Q: What does r²SCAN give for tetragonal LaYRh$_{2}$ (P4/mmm)?
A: The reflectance (450 nm) is 45 %, the reflectance (550 nm) is 44 %, the reflectance (633 nm) is 51 % and the reflectance (650 nm) is 53 %.

Q: What does r²SCAN give for monoclinic Mg$_{8}$Sn$_{2}$Si (C2/m)?
A: The reflectance (450 nm) is 68 %, the reflectance (550 nm) is 61 %, the reflectance (633 nm) is 58 % and the reflectance (650 nm) is 58 %.

Q: What does r²SCAN give for cubic ZrFe$_{4}$Cu (F$\bar{4}$3m)?
A: The reflectance (450 nm) is 51 %, the reflectance (550 nm) is 58 %, the reflectance (633 nm) is 60 % and the reflectance (650 nm) is 61 %.

Q: What does r²SCAN give for monoclinic Ca$_{2}$PdGe (P2$_{1}$/m)?
A: The reflectance (450 nm) is 38 %, the reflectance (550 nm) is 48 %, the reflectance (633 nm) is 55 % and the reflectance (650 nm) is 56 %.

Task: estimate the r²SCAN result for orthorhombic ordered Nb$_{3}$In$_{0.25}$Ga$_{0.75}$ (Pmmm).
Answer: reflectance (450 nm) 54 %, reflectance (550 nm) 58 %, reflectance (633 nm) 60 % and reflectance (650 nm) 60 %

Q: What does r²SCAN give for orthorhombic MnRhGe (Ima2)?
A: The reflectance (450 nm) is 51 %, the reflectance (550 nm) is 46 %, the reflectance (633 nm) is 50 % and the reflectance (650 nm) is 51 %.

Q: What does r2SCAN+rVV10 give for tetragonal Sn$_{3}$PSe$_{2}$ (I4/mmm)?
A: The reflectance (450 nm) is 65 %, the reflectance (550 nm) is 68 %, the reflectance (633 nm) is 63 % and the reflectance (650 nm) is 62 %.

Task: estimate the r²SCAN result for tetragonal SrIr$_{2}$SnSb (P4/nmm).
Answer: reflectance (450 nm) 41 %, reflectance (550 nm) 48 %, reflectance (633 nm) 51 % and reflectance (650 nm) 53 %